Relaxed structures from a DFT study of these cases:
- C on O's site with added H near the interface of amorphous SiO2 on amorphous InGaZnO4
- C on O's site near the interface of amorphous SiO2 on amorphous InGaZnO4

They can include metastable forms and reference structures, such as a clean host or a free molecule. Learned potentials proposed many of the starting structures, and made any amorphous part.

A periodic cell (CGa20HIn20O149Si35Zn20, charge +3), relaxed in r2SCAN:
246
Lattice="11 0 0 0 11 0 0 0 26.3236" pbc="T T T"
O 6.794 4.562 0.072
O 7.411 9.938 0.077
Si 9.082 10.012 0.14
Zn 8.793 2.086 0.432
O 6.597 1.896 0.466
O 4.538 3.756 0.531
Zn 0.347 5.739 0.509
O 1.379 7.509 0.501
O 2.131 2.49 0.634
Ga 6.109 0.149 0.691
O 9.514 0.421 0.716
O 1.946 10.416 0.695
In 5.237 5.803 0.867
O 9.416 6.027 0.945
O 9.661 8.895 1.208
O 6.31 7.61 1.319
Ga 0.467 8.639 1.724
Zn 2.988 3.831 1.915
O 9.023 3.269 1.964
In 8.324 7.332 2.002
In 1.872 0.983 2.052
O 1.065 4.689 2.063
Zn 5.134 8.872 2.543
O 5.972 10.693 2.462
O 3.245 8.248 2.616
Ga 10.661 3.57 2.706
O 4.419 5.294 2.725
O 0.297 1.875 3.05
Zn 7.838 2.436 3.126
O 10.949 7.386 3.081
O 0.736 9.964 3.081
O 3.31 10.994 3.225
O 3.06 2.579 3.439
O 6.005 2.743 3.383
O 8.084 8.515 3.691
Ga 2.462 9.483 3.7
Zn 0.86 5.794 3.767
Zn 3.895 6.846 3.792
Zn 7.405 10.301 3.76
Ga 5.702 4.492 3.853
O 7.184 5.612 3.908
In 4.818 1.134 3.984
O 8.489 0.935 4.178
In 10.567 0.418 4.313
O 10.431 4.493 4.312
O 5.249 8.119 4.479
In 9.936 8.198 4.717
O 2.43 6.205 4.874
Ga 2.348 2.301 5.117
Zn 6.92 7.344 5.095
O 6.113 10.876 5.196
In 8.681 4.878 5.345
O 4.849 4.659 5.499
O 2.514 9.184 5.525
O 1.185 0.931 5.555
O 9.914 10.013 5.678
O 7.391 3.301 5.824
O 3.836 1.456 5.919
O 8.688 6.908 5.895
In 7.478 1.185 6.138
O 1.84 3.765 6.105
Zn 5.076 9.318 6.063
O 0.193 7.361 6.181
Ga 1.97 7.555 6.158
Ga 3.178 5.04 6.338
H 9.53 1.476 6.44
Ga 5.777 3.819 6.913
Zn 0.151 3.48 7.022
In 2.134 10.789 7.016
O 6.336 8.077 7.088
C 9.983 1.913 7.37
O 9.622 4.931 7.406
O 2.909 6.607 7.392
Ga 9.969 6.848 7.503
O 5.982 2.033 7.561
Zn 10.396 9.89 7.565
O 4.197 10.183 7.601
Ga 4.452 1.029 7.735
O 4.031 4.121 7.83
O 6.747 5.084 7.874
O 7.561 10.943 7.858
O 10.599 0.846 8.056
Ga 7.519 9.09 8.065
O 8.894 2.341 8.242
O 9.241 8.457 8.229
O 1.223 9.401 8.256
O 2.756 1.41 8.502
Zn 5.778 6.681 8.467
Ga 8.207 4.116 8.577
Ga 2.71 3.26 8.756
O 0.977 3.787 8.871
O 0.272 6.621 8.91
Ga 6.904 1.209 9.21
In 2.292 7.116 9.378
O 4.414 7.633 9.49
O 5.146 0.674 9.694
Ga 10.889 5.024 9.689
Zn 9.741 1.172 9.784
O 7.048 3.046 9.832
O 6.919 8.978 9.822
In 4.849 9.592 9.867
O 9.045 4.961 10.017
Zn 1.104 9.755 10.173
O 3.558 3.195 10.465
Zn 5.411 3.864 10.527
O 7.968 0.602 10.647
O 6.172 5.788 10.639
O 3.204 5.833 10.754
O 2.985 10.18 10.868
O 10.491 10.587 10.85
In 3.268 1.2 10.986
In 8.518 9.501 11.091
O 1.454 8.112 11.182
Ga 7.952 5.814 11.296
O 9.883 2.381 11.416
O 0.546 5.053 11.411
Ga 4.703 6.702 11.387
Zn 2.385 4.331 11.592
O 8.908 7.338 11.71
In 7.84 2.467 11.854
O 1.454 1.79 11.992
O 4.85 8.482 12.063
Ga 10.85 0.952 12.233
O 5.764 2.471 12.182
In 0.344 6.914 12.492
Zn 10.523 3.899 12.579
O 7.731 4.506 12.593
In 2.799 9.001 12.809
O 7.691 9.478 13.007
O 3.67 1.148 13.095
O 4.635 5.68 13.13
Si 5.195 1.559 13.467
O 2.463 4.254 13.54
O 2.301 6.94 13.498
O 9.934 10.975 13.503
O 6.006 0.159 13.566
Ga 5.838 9.171 13.562
O 10.233 5.537 13.657
Zn 8.578 7.829 13.665
O 1.374 10.219 13.742
O 10.48 8.358 13.757
O 8.266 2.058 14.019
O 10.876 2.59 13.995
In 6.125 4.294 13.982
Si 3.2 5.666 13.986
Zn 7.919 0.129 14.106
In 2.076 2.199 14.073
Si 10.89 9.846 14.244
O 6.661 7.686 14.44
O 4.15 9.252 14.52
O 5.24 2.59 14.682
Si 9.538 2.528 14.951
Si 9.82 5.466 15.224
O 9.19 4.007 15.509
O 8.708 6.653 15.475
O 3.513 5.693 15.557
O 6.457 5.281 15.672
Si 7.051 6.74 15.72
O 10.418 9.978 15.799
O 2.082 2.075 16.043
O 0.126 5.704 16.111
Si 4.101 9.742 16.096
O 9.842 1.533 16.175
O 5.431 10.657 16.223
O 7.931 10.855 16.379
O 2.779 10.571 16.481
Si 9.556 0.024 16.686
O 4.409 3.752 17.088
Si 3.629 5.148 17.088
O 6.696 7.457 17.108
O 4.28 8.516 17.113
Si 6.534 0.234 17.235
Si 2.466 1.024 17.187
O 6.322 1.825 17.416
Si 0.611 5.581 17.647
O 2.12 4.997 17.671
Si 5.29 7.546 17.929
O 3.797 1.429 18.038
Si 4.968 2.55 17.991
O 4.497 6.15 18.02
O 1.249 0.906 18.245
O 0.591 7.089 18.238
O 9.869 10.827 18.234
O 10.564 4.648 18.463
O 6.498 10.527 18.679
Si 10.886 0.782 19.091
O 10.056 2.164 19.245
O 5.742 8.118 19.376
O 5.344 3.118 19.462
O 2.598 8.228 19.578
Si 10.287 3.68 19.734
Si 1.161 7.483 19.689
Si 5.884 9.658 19.905
O 4.365 10.042 20.34
O 3.069 4.019 20.404
O 0.19 0.129 20.525
O 1.366 6.113 20.513
O 0.156 8.482 20.471
O 0.592 3.614 20.664
Si 4.644 3.886 20.688
O 9.049 4.23 20.661
O 5.172 5.408 20.889
Si 3.312 8.931 20.862
Si 1.74 4.647 21.05
O 6.773 9.859 21.226
Si 0.567 9.794 21.346
O 2.151 9.694 21.694
O 3.989 7.74 21.75
O 4.87 3.064 22.063
Si 4.931 6.471 22.08
Si 8.743 4.04 22.239
O 6.409 7.001 22.429
O 7.462 3.099 22.466
O 1.86 4.789 22.649
O 10.781 9.809 22.743
Si 6.718 10.415 22.763
O 6.04 0.881 22.859
O 10.088 3.471 22.933
Si 6.057 2.476 22.978
O 8.828 8.057 22.965
O 8.44 5.437 23.104
O 8.283 10.636 23.171
Si 7.742 6.924 23.285
O 4.285 5.657 23.365
Si 9.391 9.507 23.46
O 5.98 9.395 23.752
Si 2.844 5.075 23.874
O 5.777 2.924 24.523
Si 10.47 3.424 24.502
O 2.904 3.67 24.701
O 0.635 2.345 24.781
O 2.213 6.279 24.791
O 7.391 6.941 24.897
O 2.874 0.895 25.013
O 2.707 9.047 25.004
O 9.671 9.499 25.055
O 9.012 3.116 25.207
O 10.763 4.903 25.15
Si 2.17 2.352 25.334
In 5.955 8.49 25.548
In 8.591 5.228 25.572
Si 2.603 7.57 25.688
Si 3.014 10.457 25.798
Si 5.872 3.22 26.097
O 4.175 7.272 26.128
O 4.622 10.303 26.272

A periodic cell (CGa20HIn20O149Si35Zn20, charge +4, net moment 1 μB), relaxed in r2SCAN:
246
Lattice="11 0 0 0 11 0 0 0 26.3236" pbc="T T T"
O 6.789 4.524 0.068
O 7.434 9.943 0.119
Si 9.108 10.005 0.145
Zn 8.797 2.029 0.404
O 6.603 1.859 0.486
Zn 0.361 5.694 0.482
O 1.415 7.431 0.479
O 2.121 2.405 0.622
O 4.541 3.697 0.565
O 1.858 10.239 0.605
Ga 6.073 0.117 0.688
O 9.601 0.398 0.741
In 5.243 5.763 0.863
O 9.424 5.982 0.959
O 9.697 8.863 1.181
O 6.313 7.596 1.304
Ga 0.521 8.612 1.66
In 1.6 0.834 1.865
O 9.038 3.224 1.936
Zn 2.978 3.723 1.928
O 1.073 4.651 2.05
In 8.333 7.342 1.951
Zn 5.163 8.833 2.525
O 5.904 10.694 2.469
O 3.246 8.314 2.607
Ga 10.653 3.575 2.697
O 4.416 5.324 2.719
O 0.696 9.986 3.03
O 0.34 1.904 3.084
Zn 7.82 2.426 3.07
O 0.011 7.395 3.064
O 3.133 0.16 3.158
O 6.037 2.734 3.497
O 3.212 2.78 3.614
Zn 0.886 5.782 3.724
O 8.079 8.525 3.651
Ga 2.457 9.563 3.659
Zn 3.873 6.877 3.764
Zn 7.358 10.303 3.757
Ga 5.641 4.49 3.861
O 7.147 5.598 3.909
In 4.731 1.159 3.958
O 8.464 0.949 4.191
In 10.537 0.427 4.303
O 10.433 4.487 4.317
O 5.243 8.125 4.477
In 9.94 8.202 4.662
O 2.424 6.221 4.864
Ga 2.289 2.309 5.109
Zn 6.919 7.355 5.08
O 6.05 10.899 5.169
In 8.645 4.89 5.285
O 4.865 4.7 5.535
O 2.506 9.231 5.479
O 1.063 1.015 5.609
O 9.873 10.013 5.65
O 8.704 6.913 5.861
O 3.702 1.323 5.958
O 7.446 3.323 5.972
In 7.396 1.209 6.101
O 1.835 3.787 6.127
Ga 1.979 7.591 6.124
Zn 5.068 9.328 6.068
O 0.194 7.449 6.184
Ga 3.183 5.067 6.332
H 9.686 1.83 6.403
Zn 0.18 3.758 7.047
Ga 5.759 3.851 6.956
In 2.168 10.833 6.958
O 6.372 8.128 7.071
O 9.613 4.929 7.354
O 2.905 6.648 7.372
C 9.959 1.911 7.472
O 5.925 2.044 7.55
Ga 9.963 6.87 7.473
Zn 10.463 9.813 7.479
O 4.211 10.163 7.637
O 7.604 0.023 7.85
Ga 4.426 1.014 7.784
O 4.001 4.143 7.838
O 6.729 5.145 7.882
O 10.584 0.884 8.022
Ga 7.539 9.152 8.057
O 9.245 8.473 8.213
O 1.235 9.475 8.233
O 9.015 2.424 8.303
Zn 5.784 6.745 8.455
O 2.735 1.416 8.553
Ga 8.171 4.173 8.571
Ga 2.7 3.269 8.778
O 0.942 3.777 8.893
O 0.279 6.597 8.86
Ga 6.877 1.214 9.235
In 2.3 7.116 9.373
O 4.419 7.636 9.492
O 5.138 0.68 9.705
Ga 10.881 5.05 9.73
Zn 9.758 1.159 9.842
O 7.058 3.056 9.793
O 6.932 9.029 9.808
In 4.846 9.592 9.892
O 9.033 5.007 9.992
Zn 1.109 9.768 10.167
O 3.561 3.208 10.475
O 7.975 0.619 10.644
Zn 5.421 3.866 10.557
O 6.17 5.787 10.656
O 3.198 5.838 10.753
O 2.982 10.184 10.877
O 10.505 10.607 10.865
In 3.242 1.21 10.988
In 8.52 9.511 11.12
O 1.445 8.11 11.157
Ga 7.945 5.83 11.309
O 9.89 2.398 11.433
O 0.55 5.067 11.429
Ga 4.7 6.7 11.396
Zn 2.394 4.338 11.612
O 8.903 7.351 11.713
In 7.853 2.472 11.877
O 1.456 1.829 12.003
O 5.774 2.456 12.15
O 4.855 8.487 12.059
Ga 10.863 0.98 12.289
In 0.358 6.927 12.511
Zn 10.543 3.908 12.614
O 7.729 4.509 12.593
In 2.803 9.019 12.814
O 7.689 9.479 13.027
O 3.671 1.149 13.085
O 4.631 5.681 13.132
Si 5.198 1.562 13.447
O 2.311 6.958 13.501
O 9.913 10.97 13.505
O 6.006 0.163 13.563
O 2.449 4.274 13.555
Ga 5.838 9.166 13.572
O 10.236 5.548 13.665
Zn 8.58 7.829 13.679
O 1.36 10.241 13.716
O 10.482 8.364 13.759
O 8.263 2.06 14.032
O 10.876 2.564 14
In 6.131 4.312 13.999
Si 3.202 5.679 14
In 2.102 2.214 14.092
Zn 7.905 0.128 14.151
Si 10.885 9.853 14.245
O 6.657 7.668 14.434
O 4.15 9.248 14.521
O 5.227 2.606 14.651
Si 9.537 2.524 14.967
Si 9.827 5.474 15.236
O 9.204 4.009 15.51
O 8.712 6.659 15.482
O 3.525 5.696 15.565
O 6.472 5.277 15.693
Si 7.054 6.742 15.73
O 10.431 9.982 15.802
O 2.082 2.082 16.057
O 0.136 5.711 16.116
Si 4.102 9.735 16.102
O 9.837 1.53 16.189
O 5.443 10.634 16.222
O 7.938 10.842 16.381
O 2.783 10.576 16.468
Si 9.563 0.017 16.698
O 4.419 3.743 17.086
Si 3.637 5.139 17.096
O 6.69 7.472 17.106
O 4.268 8.508 17.12
Si 6.538 0.219 17.241
Si 2.47 1.021 17.193
O 6.326 1.811 17.406
O 2.126 4.983 17.671
Si 0.618 5.569 17.654
Si 5.285 7.541 17.933
O 3.804 1.42 18.039
Si 4.976 2.54 17.99
O 4.504 6.139 18.025
O 1.252 0.895 18.245
O 9.876 10.807 18.242
O 0.6 7.068 18.261
O 10.567 4.627 18.454
O 6.498 10.518 18.688
Si 10.892 0.766 19.098
O 10.051 2.143 19.245
O 5.742 8.105 19.38
O 5.362 3.103 19.461
O 2.611 8.195 19.603
Si 10.291 3.659 19.726
Si 1.169 7.46 19.713
Si 5.888 9.642 19.912
O 3.087 4.02 20.383
O 4.372 10.021 20.358
O 0.209 0.116 20.53
O 1.363 6.093 20.548
O 0.166 8.467 20.486
O 0.604 3.585 20.645
Si 4.658 3.875 20.682
O 9.057 4.215 20.656
O 5.202 5.391 20.893
Si 3.324 8.906 20.882
Si 1.75 4.616 21.041
O 6.782 9.828 21.233
Si 0.584 9.781 21.353
O 2.164 9.673 21.712
O 4.003 7.715 21.774
O 4.865 3.053 22.064
Si 4.946 6.444 22.089
Si 8.746 4.023 22.231
O 7.455 3.1 22.474
O 6.415 6.982 22.468
O 1.877 4.703 22.646
O 10.795 9.805 22.75
O 6.042 0.867 22.837
Si 6.728 10.406 22.759
O 10.087 3.434 22.921
Si 6.053 2.459 22.973
O 8.837 8.051 22.973
O 8.464 5.421 23.108
O 8.293 10.636 23.161
Si 7.766 6.905 23.294
O 4.3 5.603 23.362
Si 9.399 9.507 23.452
O 5.996 9.405 23.776
Si 2.871 4.989 23.858
O 5.77 2.872 24.532
Si 10.466 3.379 24.486
O 2.933 3.581 24.692
O 0.629 2.297 24.773
O 2.231 6.172 24.796
O 7.427 6.92 24.914
O 2.735 8.946 24.943
O 2.834 0.803 25.011
O 9.672 9.513 25.049
O 10.756 4.853 25.147
O 9.007 3.07 25.194
Si 2.166 2.283 25.31
In 5.979 8.454 25.538
In 8.596 5.185 25.573
Si 2.63 7.479 25.655
Si 2.996 10.35 25.752
Si 5.868 3.177 26.103
O 4.201 7.215 26.107
O 4.591 10.242 26.281

A periodic cell (CGa20HIn20O149Si35Zn20, charge +5), relaxed in r2SCAN:
246
Lattice="11 0 0 0 11 0 0 0 26.3236" pbc="T T T"
O 4.677 10.214 0.02
O 6.888 4.467 0.051
O 7.531 9.895 0.193
Si 9.192 10.111 0.218
O 6.665 1.826 0.438
O 1.516 7.407 0.391
O 4.618 3.701 0.49
Zn 0.424 5.706 0.45
Zn 8.8 2.098 0.641
O 2.163 2.358 0.61
O 1.983 10.24 0.634
Ga 6.182 0.097 0.742
In 5.347 5.746 0.797
O 9.489 5.974 0.97
O 9.534 0.418 1.079
O 9.89 8.87 1.056
O 6.336 7.6 1.29
Ga 0.743 8.729 1.5
In 8.396 7.477 1.746
Zn 3.091 3.752 1.793
In 2.012 0.873 2.011
O 1.172 4.602 1.998
O 9.189 3.088 2.283
Zn 5.166 8.858 2.493
O 6.01 10.66 2.521
O 4.443 5.295 2.64
O 3.295 8.212 2.591
Ga 10.85 3.53 2.822
O 0.859 10.099 2.913
O 0.335 7.539 2.996
O 3.235 2.535 3.326
O 6.029 2.662 3.297
O 3.34 10.932 3.31
O 0.674 1.912 3.451
Zn 7.89 2.462 3.506
Zn 1.111 5.879 3.512
O 8.223 8.518 3.546
Ga 5.651 4.396 3.733
Ga 2.473 9.396 3.692
Zn 4.009 6.832 3.778
O 7.128 5.501 3.905
Zn 7.418 10.245 3.858
In 10.482 0.252 4.006
In 4.89 1.074 4.03
O 8.559 0.833 4.363
O 10.678 4.587 4.359
O 5.334 8.131 4.465
In 10.053 8.011 4.574
Ga 2.245 2.208 4.846
O 2.544 6.123 4.827
Zn 6.991 7.29 4.931
In 8.756 4.876 5.192
O 6.216 10.904 5.307
H 0.96 4.16 5.385
O 4.786 4.439 5.419
O 2.486 9.07 5.5
O 10.356 9.817 5.471
O 7.53 3.189 5.576
O 8.708 6.882 5.741
O 3.591 1.294 5.807
O 1.739 3.727 5.847
O 0.987 0.969 5.925
O 0.22 7.141 6.137
Ga 1.988 7.412 6.126
Zn 5.25 9.307 6.087
Ga 3.198 4.924 6.325
In 7.655 1.146 6.41
Ga 5.966 3.707 6.614
C 0.119 1.378 6.822
O 6.417 8.065 7.13
In 2.25 10.489 7.081
Zn 10.362 3.128 7.325
O 9.412 4.813 7.287
O 2.984 6.499 7.345
O 5.909 2.02 7.352
Zn 10.413 9.501 7.378
Ga 10.041 6.593 7.488
Ga 4.379 1.107 7.637
O 4.322 10.208 7.584
O 8.375 10.628 7.651
O 10.904 0.563 7.758
O 3.696 3.884 7.841
O 6.519 5.004 7.796
O 8.629 2.403 8.121
Ga 7.676 8.968 8.103
O 9.318 8.133 8.249
O 1.277 9.056 8.231
O 2.626 1.219 8.386
Zn 5.781 6.787 8.476
Ga 2.303 3.024 8.706
Ga 7.889 4.036 8.702
O 0.343 6.214 8.821
O 0.538 3.373 8.909
Zn 9.135 0.804 9.13
In 2.235 7.044 9.304
O 4.285 7.726 9.449
Zn 4.798 4.266 9.615
O 4.905 0.722 9.721
Ga 10.756 4.783 9.826
O 6.943 9.237 9.79
In 4.803 9.629 9.839
O 6.531 3.359 9.882
O 8.895 4.958 9.987
Zn 0.978 9.654 10.111
Ga 6.349 1.593 10.328
O 3.234 3.064 10.349
O 6.275 6.26 10.427
O 10.318 10.665 10.425
O 3.494 5.624 10.456
O 7.948 0.811 10.748
O 2.839 10.108 10.836
In 3.046 1.126 10.979
O 1.386 8.012 11.094
In 8.457 9.64 11.204
Ga 7.891 5.953 11.252
Ga 4.727 6.786 11.315
O 0.628 5.067 11.394
O 9.883 2.736 11.527
Zn 2.51 4.374 11.576
O 8.946 7.41 11.713
Ga 10.576 1.047 11.764
O 1.283 1.626 12.008
O 5.968 2.088 12.112
O 4.791 8.546 12.059
In 7.989 2.832 12.234
In 0.181 6.927 12.412
O 7.426 4.782 12.633
In 2.725 8.985 12.806
Zn 0.07 3.875 12.872
O 3.666 1.113 13.004
O 4.436 5.784 13.03
O 7.609 9.494 13.081
O 9.877 10.942 13.093
Si 5.186 1.485 13.449
O 2.267 4.316 13.475
O 2.138 7.009 13.499
Ga 5.739 9.144 13.645
O 10.215 5.527 13.655
Zn 8.544 7.858 13.688
O 10.47 8.436 13.702
O 5.901 0.085 13.816
O 1.354 10.334 13.785
Si 3.01 5.704 13.946
In 5.84 4.536 14.048
In 1.857 1.554 14.095
Si 10.793 9.967 14.069
Zn 7.839 0.132 14.199
O 8.306 2.017 14.168
O 10.912 2.543 14.244
O 6.572 7.625 14.416
O 5.243 2.671 14.497
O 4.03 9.197 14.562
Si 9.539 2.573 15.118
Si 9.796 5.514 15.225
O 8.687 6.724 15.44
O 9.134 4.077 15.531
O 3.523 5.637 15.473
O 10.263 10.225 15.578
Si 7.031 6.767 15.741
O 6.477 5.29 15.755
O 2.218 1.978 15.985
O 0.088 5.741 16.128
Si 4.008 9.642 16.162
O 5.36 10.511 16.327
O 9.712 1.645 16.41
O 7.871 10.827 16.407
O 2.711 10.493 16.576
Si 9.48 0.078 16.715
O 4.383 3.682 17.003
Si 3.623 5.091 17.027
O 6.659 7.526 17.096
O 4.159 8.381 17.134
Si 2.469 0.991 17.224
Si 6.471 0.167 17.274
O 6.268 1.762 17.367
O 2.115 4.969 17.603
Si 0.601 5.537 17.651
Si 5.25 7.483 17.931
Si 4.95 2.526 17.966
O 4.533 6.044 17.973
O 3.78 1.407 18.093
O 1.208 0.975 18.224
O 9.91 10.737 18.207
O 0.582 7.015 18.305
O 10.599 4.539 18.447
O 6.494 10.502 18.735
Si 10.879 0.733 19.094
O 10.001 2.08 19.314
O 5.387 3.149 19.397
O 5.707 8.056 19.373
Si 10.33 3.599 19.745
O 2.614 8.076 19.667
Si 1.144 7.392 19.763
Si 5.869 9.588 19.92
O 3.144 4.111 20.32
O 4.352 9.966 20.358
O 0.257 0.058 20.496
O 0.16 8.424 20.523
O 0.675 3.48 20.621
Si 4.709 3.918 20.633
O 1.27 6.024 20.607
O 9.153 4.233 20.705
O 5.309 5.408 20.889
Si 3.336 8.835 20.912
Si 1.776 4.561 21.027
O 6.765 9.74 21.243
Si 0.608 9.746 21.358
O 2.18 9.606 21.739
O 4.064 7.685 21.825
O 4.887 3.066 22.004
Si 5.03 6.423 22.112
Si 8.8 4.037 22.266
O 7.471 3.165 22.471
O 6.484 6.985 22.545
O 1.95 4.593 22.628
O 6.066 0.886 22.726
Si 6.75 10.423 22.721
O 10.834 9.833 22.759
Si 6.075 2.472 22.913
O 10.084 3.377 22.995
O 8.318 10.691 23.068
O 8.56 5.448 23.167
O 8.891 8.117 23.174
O 4.381 5.534 23.349
Si 7.838 6.928 23.375
Si 9.441 9.63 23.488
Si 2.942 4.925 23.824
O 6.046 9.486 23.818
O 5.805 2.844 24.487
Si 10.521 3.296 24.543
O 2.98 3.541 24.701
O 2.297 6.147 24.709
O 0.695 2.215 24.758
O 2.835 8.938 24.921
O 2.942 0.769 25.012
O 7.472 6.902 24.994
O 9.755 9.908 25.06
O 10.834 4.789 25.162
Si 2.227 2.227 25.295
O 9.112 2.991 25.346
In 6.022 8.465 25.526
In 8.687 5.146 25.566
Si 2.724 7.44 25.568
Si 3.102 10.322 25.749
O 4.287 7.171 26.027
Si 5.943 3.139 26.052

A periodic cell (CGa20HIn20O149Si35Zn20, charge +5), relaxed in r2SCAN:
246
Lattice="11 0 0 0 11 0 0 0 26.3236" pbc="T T T"
O 6.86 4.436 0.018
O 7.437 9.859 0.191
Si 9.083 9.928 0.311
O 6.679 1.792 0.486
Zn 0.352 5.528 0.529
O 1.427 7.337 0.488
O 2.167 2.577 0.626
O 4.622 3.644 0.555
Zn 8.81 1.972 0.656
In 5.28 5.707 0.73
Ga 6.148 0.079 0.788
O 2.203 10.541 0.827
O 9.416 5.837 0.937
O 9.652 8.642 1.147
O 9.413 0.215 1.272
O 6.313 7.496 1.323
Ga 0.414 8.29 1.699
Zn 3.01 3.909 1.895
In 8.279 7.096 2.013
In 2.075 1.129 2.093
O 1.032 4.574 2.134
O 9.027 3.1 2.217
Zn 5.226 8.715 2.521
O 4.408 5.294 2.633
O 3.322 8.24 2.61
O 5.903 10.611 2.567
Ga 10.706 3.409 2.833
O 0.727 9.671 2.904
O 10.864 7.093 3.047
O 0.383 1.712 3.122
O 5.895 2.665 3.277
Zn 7.769 2.446 3.448
In 10.225 0.075 3.489
O 2.983 2.73 3.497
O 3.146 0.112 3.575
O 8.101 8.452 3.63
Ga 2.45 9.459 3.613
Ga 5.649 4.423 3.734
O 7.176 5.534 3.778
Zn 3.891 6.802 3.762
Zn 0.869 5.63 3.852
Zn 7.332 10.182 3.91
In 4.924 1.013 4.079
O 8.442 0.812 4.273
O 10.53 4.268 4.496
O 5.285 8.019 4.525
In 9.97 8.078 4.63
O 2.481 6.061 4.872
Zn 6.963 7.265 5.051
Ga 2.485 2.417 5.197
In 8.659 4.822 5.232
O 10.29 9.957 5.332
O 4.874 4.543 5.438
O 6.199 10.843 5.389
O 2.496 9.092 5.457
O 7.41 3.17 5.567
O 1.227 1.062 5.84
O 8.707 6.821 5.798
O 3.94 1.523 5.914
O 0.231 7.188 6.081
Ga 1.998 7.46 6.114
Zn 5.206 9.218 6.098
In 7.719 1.156 6.361
Ga 3.327 5.058 6.373
O 2.035 3.671 6.531
C 0.298 1.426 6.684
Ga 5.863 3.679 6.783
Zn 10.562 3.219 7.009
O 6.47 8.059 7.15
In 2.269 10.482 7.07
O 9.556 4.804 7.304
O 3.07 6.631 7.336
Zn 10.374 9.603 7.253
Ga 10.069 6.625 7.425
O 0.053 0.589 7.598
O 6.088 1.965 7.57
O 4.314 10.131 7.587
O 8.436 10.629 7.626
Ga 4.557 0.982 7.672
O 6.748 5.035 7.715
O 4.188 4.086 7.915
O 8.835 2.413 8.016
Ga 7.728 8.973 8.12
O 9.393 8.171 8.201
O 1.287 9.054 8.197
O 2.751 1.26 8.343
Ga 2.603 3.12 8.377
Zn 5.859 6.726 8.454
Ga 8.068 4.032 8.609
O 0.462 6.216 8.705
O 0.685 3.382 8.986
Zn 9.191 0.831 9.065
In 2.303 7.116 9.296
O 4.38 7.702 9.453
H 0.491 2.661 9.608
O 4.963 0.663 9.704
Zn 4.983 4.344 9.784
Ga 10.782 4.928 9.776
O 7.015 9.216 9.818
O 6.76 3.378 9.912
O 8.951 5.047 9.943
In 4.869 9.588 9.915
Zn 0.995 9.681 10.055
Ga 6.406 1.602 10.19
O 3.304 3.126 10.197
O 10.375 10.74 10.329
O 6.245 6.138 10.446
O 3.455 5.68 10.504
O 7.984 0.815 10.687
In 3.064 1.175 10.829
O 2.867 10.135 10.801
O 1.385 8.06 11.074
Ga 7.916 5.964 11.241
In 8.506 9.706 11.242
Ga 4.724 6.782 11.34
O 9.912 2.75 11.4
O 0.634 5.105 11.359
Zn 2.497 4.33 11.498
Ga 10.617 1.069 11.717
O 8.944 7.437 11.715
O 1.309 1.722 11.872
O 5.961 2.093 11.997
O 4.811 8.553 12.043
In 7.988 2.829 12.08
In 0.225 6.958 12.414
O 7.506 4.775 12.62
Zn 0.016 3.909 12.793
In 2.723 9.029 12.777
O 3.648 1.185 12.887
O 4.487 5.76 13.034
O 9.89 10.904 12.953
O 7.621 9.521 13.117
Si 5.177 1.512 13.334
O 2.299 4.28 13.417
O 2.189 6.994 13.436
O 10.261 5.561 13.645
Ga 5.742 9.149 13.637
O 5.851 0.098 13.722
Zn 8.566 7.883 13.688
O 10.508 8.458 13.699
O 1.359 10.41 13.717
Si 3.039 5.675 13.907
In 1.908 1.695 14.01
O 8.313 2.01 14.049
In 5.921 4.522 14.028
Si 10.807 10.009 14.008
O 10.895 2.537 14.131
Zn 7.752 0.168 14.229
O 5.252 2.671 14.413
O 6.56 7.623 14.393
O 4.023 9.211 14.53
Si 9.524 2.581 15.019
Si 9.793 5.522 15.202
O 9.109 4.082 15.426
O 8.681 6.732 15.409
O 3.482 5.625 15.453
O 10.235 10.3 15.493
Si 7.022 6.778 15.724
O 6.473 5.299 15.752
O 2.149 1.99 15.951
Si 4 9.668 16.128
O 0.052 5.719 16.152
O 9.692 1.694 16.34
O 5.359 10.538 16.273
O 7.854 10.873 16.371
O 2.698 10.513 16.526
Si 9.47 0.129 16.662
O 4.366 3.7 16.995
Si 3.597 5.106 17.014
O 6.65 7.544 17.074
O 4.158 8.416 17.107
Si 2.437 1.003 17.185
Si 6.45 0.191 17.252
O 6.245 1.785 17.35
O 2.096 4.986 17.608
Si 0.577 5.544 17.676
O 4.511 6.074 17.94
Si 5.237 7.508 17.91
O 3.755 1.415 18.044
Si 4.923 2.539 17.959
O 9.896 10.767 18.148
O 1.201 0.962 18.218
O 0.552 7.036 18.303
O 10.582 4.55 18.487
O 6.471 10.514 18.704
Si 10.865 0.723 19.084
O 10.005 2.079 19.311
O 5.354 3.131 19.402
O 5.69 8.079 19.352
O 2.58 8.141 19.646
Si 10.304 3.596 19.775
Si 1.136 7.407 19.759
Si 5.86 9.609 19.909
O 3.1 4.003 20.346
O 4.346 10 20.352
O 0.197 0.013 20.481
O 1.326 6.015 20.541
O 0.143 8.386 20.578
O 0.627 3.498 20.683
Si 4.672 3.881 20.654
O 9.104 4.195 20.73
O 5.212 5.398 20.871
Si 3.314 8.879 20.901
Si 1.765 4.557 21.041
O 6.78 9.763 21.215
Si 0.568 9.732 21.392
O 2.153 9.634 21.741
O 4.061 7.723 21.784
O 4.894 3.052 22.03
Si 5.014 6.452 22.078
Si 8.777 3.994 22.298
O 6.513 6.955 22.427
O 7.46 3.111 22.53
O 1.942 4.682 22.634
O 6.045 0.838 22.749
Si 6.732 10.375 22.73
O 10.798 9.822 22.802
Si 6.054 2.423 22.952
O 10.067 3.346 23.019
O 8.525 5.41 23.198
O 8.889 8.067 23.243
O 8.286 10.631 23.152
O 4.372 5.629 23.362
Si 7.788 6.903 23.374
Si 9.423 9.582 23.57
Si 2.911 5.071 23.836
O 6.014 9.373 23.753
O 5.771 2.768 24.527
Si 10.546 3.257 24.557
O 0.779 2.243 24.741
O 2.99 3.711 24.737
O 2.244 6.318 24.666
O 7.345 6.849 24.964
O 3.053 0.921 25.064
O 2.704 9.068 25.105
O 10.825 4.765 25.154
O 9.725 9.835 25.166
Si 2.293 2.36 25.33
O 9.172 2.89 25.389
In 8.649 5.084 25.515
In 5.977 8.454 25.533
Si 2.631 7.534 25.654
Si 3.136 10.477 25.849
Si 5.931 3.091 26.087
O 4.199 7.219 26.093
O 4.741 10.226 26.274
